First-principles data

Within r²SCAN + Landauer transport, the Cu(111) (A1)/Ru(0001) (A3) interphase boundary containing 6.8 O atoms nm⁻² (written bottom/top, 13:12 surface unit cells matched, mismatch strain up to 1.4%, each crystal twisted by 16° from the previous one (close-packed rows)) (remark: this method missed its lab check on sharp joins of pure metals; an idealized interface; a lower structure may exist) is found to have a specific resistance of 1.34 fΩ m², a mean electron reflectivity seen from the lower Cu of 56.6 %, a mean reflection coefficient for electrons arriving from the top Ru layer of 72.2 % and a G/A (Landauer) of 0.4817 ×10¹⁵ S/m².
the fcc Cu(111) / Pnma Ru2Si(010) junction (written bottom/top, 20:3 surface unit cells matched, mismatch strain up to 1.8%, each crystal twisted by 2° from the previous one (close-packed rows)) was studied in r²SCAN + Landauer transport (remark: this method missed its lab check on sharp joins of pure metals; an idealized interface), where its specific resistance equals 1.19 fΩ m², its mean electron reflectivity seen from the lower Cu equals 60.7 %, its average electron reflection probability on incidence from the upper Ru2Si equals 43.4 % and its G/A (Landauer) equals 0.4382 ×10¹⁵ S/m².
the Σ53 (6-41)[11-2] symmetric tilt grain boundary in CsCl-type RuAl was studied in r²SCAN + Landauer transport (remark: this method missed its lab check on pure metals' clean boundaries), where its specific resistance equals 1.18 fΩ m², its average probability of electron reflection equals 61.6 % and its G/A (Landauer) equals 0.5217 ×10¹⁵ S/m².
the asymmetric 48.9° grain boundary (1 -4 0)/(-10 -2 7) (Σ51) in CsCl-type NiAl was studied in r²SCAN + Landauer transport (remark: this method missed its lab check on pure metals' clean boundaries; a form of nearly equal energy has another resistance), where its specific resistance equals 0.800 fΩ m², its mean electron reflectivity seen from the (1 -4 0) grain equals 43.5 %, its mean electron reflectivity seen from the (-10 -2 7) grain equals 46.0 % and its G/A (Landauer) equals 0.5596 ×10¹⁵ S/m².
the hcp Ru(0001) / fcc Ir(111) junction (the lowest in energy of 3 small samples, listed from the bottom up, strained by up to 0.3%, close-packed rows parallel, with about 50% of the atoms exchanged at random between the two interfacial planes) was studied in PBEsol + SOC + Landauer transport (remark: the same calculation in r2SCAN missed its lab check on sharp joins of pure metals; the mixing is imposed, and needn't be stable), where its specific resistance equals 0.332 fΩ m², its mean electron reflectivity seen from the lower Ru equals 33.5 %, its mean reflection coefficient for electrons arriving from the top Ir layer equals 39.7 % and its G/A (Landauer) equals 1.101 ×10¹⁵ S/m².
the symmetric tilt boundary on the (20-23) plane of hcp zirconium, rotation axis [1-210] was studied in LAK + Landauer transport (remark: the same calculation in r2SCAN missed its lab check), where its specific resistance equals 2.41 fΩ m², its average probability of electron reflection equals 55.1 % and its G/A (Landauer) equals 0.2284 ×10¹⁵ S/m².
Within PBEsol + Landauer transport, the fcc Rh(111) / 1 atomic plane of hcp Ru(0001) / fcc Rh(111) junction (listed from the bottom up, strained by up to 0.4%, close-packed rows parallel, the two leads twinned) (remark: the same calculation in r2SCAN missed its lab check on sharp joins of pure metals; an idealized interface) is found to have a specific resistance of 0.245 fΩ m², an average probability of electron reflection of 35.1 % and a G/A (Landauer) of 1.431 ×10¹⁵ S/m².
the fcc Ir(001)/O (6.8 atoms/nm²)/fcc Ir(001) interface (sequence from the lowest layer up, close-packed atomic rows parallel to each other) was studied in PBEsol + Landauer transport (remark: the same calculation in r2SCAN missed its lab check on sharp joins of pure metals; an idealized interface), where its specific resistance equals 0.389 fΩ m², its average probability of electron reflection equals 44.2 % and its G/A (Landauer) equals 1.137 ×10¹⁵ S/m².
Within LAK + Landauer transport, the Σ5 (210)[001] symmetric tilt grain boundary in CsCl-type RhAl (remark: the same calculation in r2SCAN missed its lab check on pure metals' clean boundaries) is found to have a specific resistance of 3.84 fΩ m², an average probability of electron reflection of 61.8 % and a G/A (Landauer) of 0.1611 ×10¹⁵ S/m².
the asymmetric 21.8° grain boundary (1 -5 3)/(1 -17 5) (Σ21) in CsCl-type IrAl was studied in PBEsol + Landauer transport (remark: the same calculation in r2SCAN missed its lab check on pure metals' clean boundaries; may not be converged), where its specific resistance equals 5.77 fΩ m², its mean electron reflectivity seen from the (1 -5 3) grain equals 65.2 %, its mean electron reflectivity seen from the (1 -17 5) grain equals 65.9 % and its G/A (Landauer) equals 0.1135 ×10¹⁵ S/m².
Within LAK + Landauer transport, the Σ3 (112)[1-10] symmetric tilt grain boundary (coherent twin) in bcc W (remark: the same calculation in r2SCAN missed its lab check) is found to have a specific resistance of 1.10 fΩ m², an average probability of electron reflection of 44.5 % and a G/A (Landauer) of 0.4057 ×10¹⁵ S/m².
the fcc Ir(111)/bcc W(110)/fcc Ir(111) sandwich with 4 atomic layers of W (bottom-to-top order, 15:14:15 commensurate interface supercell (surface cells per layer), max. strain 1.8%, layer-to-layer twist of close-packed rows 11°, then 11°, top and bottom electrodes aligned) was studied in r²SCAN + Landauer transport (remark: this method missed its lab check on sharp joins of pure metals; an idealized interface), where its specific resistance equals 2.10 fΩ m², its average probability of electron reflection equals 79.8 % and its G/A (Landauer) equals 0.3798 ×10¹⁵ S/m².
the CsCl-type NiAl(110) / one sheet of h-BN / CsCl-type NiAl(110) junction (bottom-up order, 9:20:9 commensurate surface cells, strain magnitude ≤ 1.6%, twist of 14° then 14° between successive close-packed rows, sheet zigzag rows taken as its close-packed rows) was studied in r²SCAN + Landauer transport (remark: this method missed its lab check on sharp joins of pure metals; an idealized interface; a lower structure may exist), where its specific resistance equals 32.5 fΩ m², its average probability of electron reflection equals 97.1 % and its G/A (Landauer) equals 0.02983 ×10¹⁵ S/m².
Within r²SCAN + Landauer transport, the Σ15 (5-12)[11-2] symmetric tilt grain boundary in fcc Cu (remark: this method missed its lab check) is found to have a specific resistance of 0.128 fΩ m², an average probability of electron reflection of 12.8 % and a G/A (Landauer) of 0.9968 ×10¹⁵ S/m².
the asymmetric 60° grain boundary (3 1 -12)/(0 0 1) in D023 Al3Zr was studied in r²SCAN + Landauer transport (remark: this method missed its lab check on pure metals' clean boundaries), where its specific resistance equals 3.73 fΩ m², its mean electron reflectivity seen from the (3 1 -12) grain equals 61.2 %, its mean electron reflectivity seen from the (0 0 1) grain equals 49.6 % and its G/A (Landauer) equals 0.1487 ×10¹⁵ S/m².
Within LAK + Landauer transport, the D513 Ni2Al3(11-20) / 7.4 F atoms per nm² / D513 Ni2Al3(11-20) junction (sequence from the lowest layer up, close-packed atomic rows parallel to each other) (remark: the same calculation in r2SCAN missed its lab check on sharp joins of pure metals; an idealized interface; a lower structure may exist) is found to have a specific resistance of 1.57 fΩ m², an average probability of electron reflection of 46.4 % and a G/A (Landauer) of 0.2948 ×10¹⁵ S/m².
the asymmetric 43.1° grain boundary (3 -15 5)/(13 -9 3) (Σ37) in L12 Al3Sc was studied in PBEsol + Landauer transport (remark: the same calculation in r2SCAN missed its lab check on pure metals' clean boundaries), where its specific resistance equals 1.90 fΩ m², its mean electron reflectivity seen from the (3 -15 5) grain equals 52.4 %, its mean electron reflectivity seen from the (13 -9 3) grain equals 51.7 % and its G/A (Landauer) equals 0.2746 ×10¹⁵ S/m².
Within r²SCAN + Landauer transport, the Σ3 (771)/(113)[1-10] asymmetric tilt grain boundary in rock-salt TiN (remark: this method missed its lab check on pure metals' clean boundaries; may not be converged) is found to have a specific resistance of 1.26 fΩ m², a mean electron reflectivity seen from the (771) grain of 61.6 %, a mean electron reflectivity seen from the (113) grain of 60.7 % and a G/A (Landauer) of 0.4860 ×10¹⁵ S/m².
the fcc Ir(111) / Rh2Si-terminated MnP-type RhSi(101) junction (listed bottom to top, 12:3 surface-cell match, strain ≤ 1.8%, close-packed rows parallel) was studied in r²SCAN + Landauer transport (remark: this method missed its lab check on sharp joins of pure metals; an idealized interface; may not be converged; sensitive to the cell, as the crystal has few channels), where its specific resistance equals 5.78 fΩ m², its mean electron reflectivity seen from the lower Ir equals 93.8 %, its average electron reflection probability on incidence from the upper RhSi equals 40.8 % and its G/A (Landauer) equals 0.1163 ×10¹⁵ S/m².
the bcc Mo(110) / about 7 Å of melt-quenched MoO2 / hcp Ru(0001) junction (the lowest in energy of 3 small samples, listed from the bottom up, matched at 14:15 surface cells, strained by up to 1.4%, each crystal's close-packed rows turned from the last one's by 11°) was studied in r²SCAN + Landauer transport (remark: this method missed its lab check on sharp joins of pure metals; a learned potential made the glass; the film has reacted with the leads), where its specific resistance equals 9.11 fΩ m², its mean electron reflectivity seen from the lower Mo equals 91.4 %, its mean reflection coefficient for electrons arriving from the top Ru layer equals 93.9 % and its G/A (Landauer) equals 0.1016 ×10¹⁵ S/m².
the bcc Mo(110) / L12 Al3Lu(111) junction (listed bottom to top, 18:4 surface-cell match, strain ≤ 2.3%, close-packed rows parallel) was studied in LAK + Landauer transport (remark: the same calculation in r2SCAN missed its lab check on sharp joins of pure metals; an idealized interface), where its specific resistance equals 1.68 fΩ m², its mean electron reflectivity seen from the lower Mo equals 71.3 %, its average electron reflection probability on incidence from the upper Al3Lu equals 39.4 % and its G/A (Landauer) equals 0.3289 ×10¹⁵ S/m².
Within LAK + Landauer transport, the asymmetric (-5 -3 -2)/(1 -3 6) GB (θ = 81°) in RhSi with the MnP structure (remark: the same calculation in r2SCAN missed its lab check on pure metals' clean boundaries; may not be converged) is found to have a specific resistance of 6.48 fΩ m², a mean electron reflectivity seen from the (-5 -3 -2) grain of 66.0 %, a mean electron reflectivity seen from the (1 -3 6) grain of 68.9 % and a G/A (Landauer) of 0.1041 ×10¹⁵ S/m².
Within LAK + Landauer transport, the CsCl-type RuAl(110) / about 5 Å of melt-quenched TaN / CsCl-type RuAl(110) junction (the lowest in energy of 3 small samples, listed from the bottom up, close-packed rows parallel) (remark: the same calculation in r2SCAN missed its lab check on sharp joins of pure metals; a learned potential made the glass; the film has reacted with the leads) is found to have a specific resistance of 4.23 fΩ m², an average probability of electron reflection of 85.2 % and a G/A (Landauer) of 0.2013 ×10¹⁵ S/m².
Within PBEsol + SOC + Landauer transport, the asymmetric 48.9° grain boundary (1 -4 0)/(-10 -2 7) (Σ51) in fluorite AuAl2 (remark: the same calculation in r2SCAN missed its lab check on pure metals' clean boundaries) is found to have a specific resistance of 1.40 fΩ m², a mean electron reflectivity seen from the (1 -4 0) grain of 48.0 %, a mean electron reflectivity seen from the (-10 -2 7) grain of 48.6 % and a G/A (Landauer) of 0.3448 ×10¹⁵ S/m².